First-principles data

| formula | symmetry | case | method | remark | result |
|---|---|---|---|---|---|
| hafnon (HfSiO₄) | - | N_O–La_Hf, most stable geometry for each charge state | r2SCAN | the supercell may bias an open shell's anisotropy; not checked against measurements | lowest principal elastic dipole moment at charge 0 (positive sign: defect expands the lattice) 27.4 eV; P_2 (q = 0), elastic dipole tensor eigenvalue with P_1 ≤ P_2 ≤ P_3 (positive for expansion) 28.1 eV; elastic dipole tensor, max. principal value (q = 0, > 0 for expansion) 32.5 eV |
| (Zn, Hf) co-doped layered hexagonal Al₀.₇₅Sc₀.₂₅N with 4.17% Zn and 4.17% Hf on the cation sites, layers held flat | - | stress-free, Al₃₂Sc₁₂Hf₂Zn₂N₄₈ SQS supercell, one configuration | HSE06 on r2SCAN+rVV10 geometries | not checked against measurements | energy relative to the wurtzite phase 91.9 meV per formula unit |
| ordered Hf₀.₅Zr₀.₅O₂ | Pc, no. 7 | La_Hf–F_O, polar orthorhombic phase, Hf and Zr in alternate (001) planes, charge -2, on the O site with 2 Zr at 2.04 to 2.16 Å and 1 Hf at 2.13 Å, atom: F with 2 Zr at 2.17 Å, 1 La at 2.47 Å and 5 O at 2.57 to 2.77 Å, part of the defect | r2SCAN | - | ground-state Bader charge of F -0.81 e |
| a-In-Ga-O (cation ratio In:Ga = 1:5) | - | Ga atom (neighbours O at 1.81, 1.83, 1.84 and 1.86 Å; nearest metal Ga at 3.01 Å; 2.16 Å from the defect) at interstitial H (charge +1; as a hydroxyl; nearest metals Ga at 2.2 Å, Ga at 2.5 Å, In at 2.6 Å, Ga at 2.8 Å and Ga at 3.0 Å) | HSE06 ΔSCF on r2SCAN geometries | not checked against measurements; a learned potential made the glass; without the cell's charged background, about 0.2 eV higher per unit of positive charge | E_B(Ga 2p) − ⟨E_B(Ga 2p, defect-free film)⟩ 0.00 eV |
| initially clean Al(110) with 2.2 Br atoms added per nm² | - | recoil ejection of Br from the surface, outermost Br atom with 1 Br-Al bond to the surface, 3.346 eV recoil along the outward surface normal, 0.90 nm² cell, 0 K, single trajectory | r2SCAN molecular dynamics | - | potential energy change ΔV at 21.57 fs along the trajectory 0.70 eV; potential energy change ΔV at 40.65 fs along the trajectory 1.26 eV; potential energy change ΔV at 71.81 fs along the trajectory 1.79 eV; potential energy change ΔV at 124.84 fs along the trajectory 2.40 eV; potential energy change ΔV at 156 fs along the trajectory 2.54 eV; potential energy change ΔV at 239.95 fs along the trajectory 2.69 eV |
| clean Si₀.₅Ge₀.₅(001)-(2×1), coherently strained to the Si lattice constant (−2.0%) | - | reaction AsH3(g) → AsH2* + H* (dissociative adsorption; AsH2 goes to the Si atom and H to the Ge atom) at the two atoms of one dimer (bare Si and bare Ge), cell cross-section 2.36 nm² parallel to the surface | r2SCAN+rVV10 | not checked against measurements; one random arrangement of the alloy | adsorption energy of the reactant before it reacts (negative values mean binding) -0.98 eV; reaction energy ΔE, separated reactants → product -1.99 eV |
| reaction Mo((CH3)3CN)2(N(CH3)2)2* → Mo(CH3C(CH2)(CH3)N)((CH3)3CN)(N(CH3)2)2* + H* on Mo(321) precovered with 1.8 (CH3)3CN per nm² | - | 1.67 nm² of surface per periodic cell | RPBE//rev-vdW-DF2 | - | TS energy vs. gas-phase reactant 2.42 eV; E_TS(covered) − E_TS(clean), both relative to the gas phase 2.57 eV |
| the product complex of the gas-phase ligand exchange Cu(P(CH3)3)(acac) + SiH2Cl2 → Cu(P(CH3)3)Cl + SiH2ClOC(CH3)(CHC(CH3)(O)) | - | singlet; acac: acetylacetonate | ωB97X-D3(BJ) | - | Si-O internuclear distance for the bond formed in going from reactants to products 1.72 Å; Mayer bond order of the Si–O bond formed in the reaction 1.50 |
| antipolar Pbca phase of HfO₂ with In substituted on 6.25% of the cation sites and 1.56% of the O sites vacant for charge compensation | - | on a (111) polar-phase template at -2% epitaxial strain, in its own energetically favored orientation, one Hf₃₀In₂O₆₃ quasirandom configuration | LDA | not checked against measurements | pseudocubic short-axis length 4.928 Å; intermediate pseudocubic lattice parameter 4.967 Å; maximum pseudocubic lattice parameter 5.146 Å |
| tin-doped P6₃mc InN with 2.78% substitution on the indium sublattice (8.9×10²⁰ dopant atoms/cm³) | - | periodic dopants in charge state q = 0, undoped lattice parameters from r2SCAN, w/o SOC | TASK on r2SCAN geometries | not checked against measurements | ε_F − ε_c for the undoped host with a jellium background at matched electron concentration 1.546 eV |
| an extra In atom in amorphous HfO2 | - | charge +3, mean over cells | r2SCAN | a learned potential made the glass | Bader charge on the indium (In) atom at the migration transition state 1.88 e; total spin moment at the transition state (TS) of the hop 0.0 μ_B; first-neighbor distance of In at the saddle point for migration 2.01 Å; strain energy of the glass at the transition state of migration 5.91 eV |
| unsupported 6-cation-layer ZrO₂ (001) slab cleaved from the monoclinic P21/c phase | - | bare 2×1 supercell of 54 Å² with 1 Sn substituting for Zr, dopants in cation layer 2 from the surface | PBEsol on r2SCAN+rVV10 geometries | not checked against measurements | solution energy (taking up rutile SnO2 and giving off monoclinic ZrO2) 0.326 eV per Sn; vacuum-level offset of the doped film minus that of the undoped film (dopant-side face relative to the opposite face) 0.12 eV |
| hexagonal GaN | - | Mg_Ga–In_Ga, charge 0, spin 1/2, about C1 symmetry, nucleus: In with 4 N at 2.07 to 2.13 Å, part of the defect, 4.6 Å from the atom with the most spin | PBEsol on HSE06 geometries | may not be the lowest state of this charge; the cell is far too small for this state; not a gapped ground state in this method; sensitive to the k-mesh | C_Q(¹¹⁵In) -89.0 MHz; integrated spin magnetization in the atom's Voronoi volume 0.001 electrons |
| gaseous Ag(C8H23Si3)(C11H20N2) (C8H23Si3 has SMILES CC[Si-]([Si](C)(C)C)[Si](C)(C)C, C11H20N2 has SMILES CC(C)(C)n1[c-][n+](C(C)(C)C)cc1) | - | from the crystal with space group P-1, 2 formula units per primitive cell | rev-vdW-DF2 | - | harmonic wavenumber of the lowest-frequency vibrational mode 9 1/cm |
| α-quartz SiO2 | P3221 | Al on Si's site next to As on Si's site, in its lowest form at each charge | DD-r2SCAN | not checked against measurements | lowest principal elastic dipole moment at charge 0 (positive sign: defect expands the lattice) -1.1 eV; P_2 (q = 0), elastic dipole tensor eigenvalue with P_1 ≤ P_2 ≤ P_3 (positive for expansion) 1.1 eV; elastic dipole tensor, max. principal value (q = 0, > 0 for expansion) 3.0 eV |
| c-In₂O₃ | - | Mo_In–Al_In, charge +1, spin 1, on the In site with 6 O at a mean 2.18 Å and the In site with 6 O at a mean 2.19 Å, about C1 symmetry, nucleus: Mo with 6 O at 2.01 to 2.17 Å, part of the defect and with the most spin | HSE06 | - | integrated spin magnetization in the atom's Voronoi volume 1.635 electrons; spin-up minus spin-down s occupation in the atom's PAW sphere 0.007 electrons; p-projected spin magnetization within the atom's PAW sphere -0.001 electrons; atomic d spin population ρ_d (PAW sphere) 1.487 electrons; f-orbital spin population in the atom's PAW sphere 0.001 electrons |
| reaction TiCpCl3* → Ti(cyclo[CCHCHCHCH])Cl3* + H* on Al-terminated γ-TiAl(110) precovered with 7.3 Cl per nm² | - | 1.37 nm² of surface per periodic cell | RPBE//rev-vdW-DF2 | the surface itself rearranges; may include the slab's own magnetism; the layer rearranges into a lower form than its reference; counts from the reactant's rearranged layer; the top may be too high, as its layer is in a higher form than the reactant's; the search may have missed a lower arrangement of the layer; may include a further rebuilding of the surface; the layer is metastable; the reactant is unbound in this method, so this means little | energy barrier for the surface reaction from the adsorbed initial state 2.27 eV |
| hydroxylated α-Al₂O₃(0001) surface with 15.3 bridging OH groups per nm² | - | P atom (in a molecule with no bond to the surface; bonded to 3 O and C) of intact adsorbed BuPO3H2, 0.73 nm⁻² coverage | PBEsol ΔSCF on r2SCAN+rVV10 geometries | not checked against measurements | core-level P 2p3/2 binding-energy shift (relative to P bonded to 3 O and C in gaseous BuPO3H2) -1.72 eV |
| a-In-Zn-O (cation ratio In:Zn = 1:2) | - | Zn atom (bonded to 4 O at 1.95 to 2.07 Å) (the higher in coupling of 2 such), quenched, defect-free, sample ID 6 | LAK on r2SCAN geometries | such values missed their lab check; a learned potential made the glass | ⁶⁷Zn NMR quadrupolar coupling parameter C_Q 15.9 MHz |
| monoclinic ZrO₂ | P2₁/c, no. 14 | Ti_Zr–Ca_Zr, charge -1, spin 1/2, about C1 symmetry, nucleus: O with 1 Ti at 1.86 Å, 1 Zr at 2.14 Å and 1 Ca at 2.56 Å, 2.17 Å from the atom with the most spin | r2SCAN on HSE06 geometries | this charge is never the stable one | ¹⁷O NQCC -5.68 MHz; integrated spin magnetization in the atom's Voronoi volume 0.381 electrons |
| h-BN | - | Mg_B–Mg_B, at the measured lattice, charge -2, atom: Mg with 4 N at 1.92 to 2.15 Å, part of the defect | HSE06 ΔSCF on r2SCAN geometries | such values missed their lab check, which had only other elements; the frozen core may make Mg's shifts 10 to 20% too large | Mg 2p core-level shift with respect to Mg_B in the -1 charge state 0.22 eV |
| sinoite (Si₂N₂O) | - | Cr_Si center, charge 0, spin 1, about C1 symmetry, nucleus: N with 2 Si at 1.71 Å and 1 Cr at 1.83 Å, 1.83 Å from the atom with the most spin | r2SCAN on HSE06 geometries | in a test radical the isotropic part was over 25% off the all-electron value | ¹⁴N Fermi contact hyperfine constant -3.13 MHz; ¹⁴N anisotropic hyperfine constant b (A∥ = a + 2b) -0.83 MHz |
| OsSi | Pm-3m | free-standing 0.62 nm thick (110) film, 3 atomic layers | RPBE on rescaled r2SCAN geometries | - | Fermi-level DOS per atom 0.608 states/(eV atom) |
| amorphous Ga-Zn oxide (Ga:Zn = 1:1) | - | O atom (neighbours Ga at 1.83 Å (which has 4 O), Zn at 1.91 Å (4 O), Zn at 1.94 Å (3 O); 3.03 Å from the defect) at an O vacancy (charge 0; the missing O was bonded to 1 Ga and 2 Zn; nearest metals Ga at 1.5 Å, Zn at 1.6 Å, Zn at 1.8 Å, Zn at 2.9 Å and Zn at 3.8 Å) | r2SCAN with a full core hole | such values missed their lab check; a learned potential made the glass | change in oxygen K-edge X-ray absorption onset energy from that of the same atom without the defect -0.23 eV; O K-edge XAS spectral centroid relative to that of the same atom in the absence of the defect -0.08 eV |
| a-Ga-Zn-O (cation ratio Ga:Zn = 5:1) | - | O atom (neighbours Ga at 1.83 Å (which has 4 O), Zn at 1.91 Å (4 O), Ga at 1.91 Å (5 O)), defect-free quenched configuration #3, spectral broadening 1 eV, measured ZnO peak used as the energy calibration standard | r2SCAN with a full core hole | such values missed their lab check; a learned potential made the glass | O K-edge onset energy (σ = 0.25 Mb) 532.41 eV; O K-edge absorption centroid position in the 528–548 eV window 538.89 eV; O K-edge XAS peak position (1st of 3 peaks) 534.0 eV; O K-edge photoabsorption peak location (no. 2 of 3) 541.5 eV; photon energy at the 3rd of 3 O K-edge absorption maxima 543.9 eV |
| vitreous La₂Hf₂O₇ | - | reaction La-O + NH3 → La-NH2 + H-O of one molecule with one La-O bond, lowest value found among bonds of this type | r2SCAN+rVV10 | this method missed its lab check on reaction energies; a learned potential made the glass; the search is unsure in glasses with a metal; the energy may include a settling of the glass | overall reaction energy from the free gas molecule and guest-free glass to the product (negative if downhill) -0.21 eV |
| O-vacancy defect with NH added, near the a-HfO₂/a-In₂O₃ heterointerface | - | within non-crystalline HfO₂, 5.4 Å from interface no. 1 | r2SCAN | one site in one model; a nearby site is lower; a lower state of another sort isn't counted; a lower structure may be missing; the passivant doesn't stay bonded at the defect; includes a wider rearrangement of the stack; an unsure charge correction; its depth differs with its charge; not checked against measurements | E_bind(NH) (relative to the isolated radical, Fermi energy at the VBM of amorphous In₂O₃, positive if exothermic) 5.25 eV; binding energy with respect to the gas-phase NH radical (positive when bound) for a Fermi level in the middle of the amorphous In₂O₃ band gap 3.05 eV |
| mono-Cl-terminated Si(111), one Cl per top-layer Si | - | etch step (*Si)3SiCl + Br2(g) → (*Si)2SiBrCl + *SiBr (Br2 breaking the Si-Si back bond), simulation cell with a 1.15 nm² cross-section parallel to the surface | rev-vdW-DF2//r2SCAN+rVV10 | not checked against measurements | ΔE_ads before reaction (negative if bound) -0.18 eV |
| amorphous-phase Ga₂O₃ | - | O atom (bonded to 3 Ga; 3.80 Å from the defect) at interstitial H (charge -1; as H on metal; nearest metals Ga at 1.7 Å, Ga at 1.8 Å, Ga at 2.6 Å, Ga at 2.9 Å and Ga at 3.2 Å) | r2SCAN | not checked against measurements; a learned potential made the glass; usually not the lowest form at this charge; without the cell's charged background, about 0.2 eV higher per unit of positive charge; with the core hole its sign may differ | initial-state contribution to the O 1s binding energy shift from the average over O atoms in the defect-free film -0.41 eV; initial-state oxygen 1s core-electron binding energy minus that of the same atom without the defect -0.23 eV |
| diamond-cubic Ge | - | Cr_Ge center, at the measured lattice, charge -1, spin 3/2, about C3v symmetry, nucleus: Ge with 4 Ge at 2.45 to 2.46 Å, 3.97 Å from the atom with the most spin, mean of 6 alike | PBEsol on HSE06 geometries | may be spin-contaminated; sensitive to the k-mesh; the isotropic part lacks core polarization | a_iso(⁷³Ge) -3.94 MHz; ⁷³Ge anisotropic hf coupling A_aniso (A∥ = A_iso + 2A_aniso) 0.19 MHz |
| the reaction Al(CH3)3Br* → Al(CH3)3* + Br* on Al-terminated Al3Ta(110) precovered with 8.6 C per nm² | - | 1.4 nm² cell | harmonic transition-state theory on rev-vdW-DF2 | this method missed its lab check on clean surfaces' barriers; the surface itself rearranges; the layer rearranges into a lower form than its reference; the layer has a lower arrangement that the search missed; counts from the reactant's rearranged layer; may include a further rebuilding of the surface | 200 °C forward rate constant, log10(k/s⁻¹) 7.2; 300 °C forward rate constant, log10(k/s⁻¹) 8.4; 400 °C forward rate constant, log10(k/s⁻¹) 9.2 |
| Cl-covered Rh(111) at a coverage of 16.1 Cl atoms/nm², starting from the clean surface | - | simulation cell with a 0.75 nm² cross-section parallel to the surface | RPBE//r2SCAN+rVV10 | a rebuilt layer, which a real surface needn't reach; r2SCAN+rVV10 missed its lab check on level shifts; r2SCAN+rVV10's magnetism here may be an artefact | electronic work function 6.83 eV; ΔWF vs. unmodified surface 1.84 eV |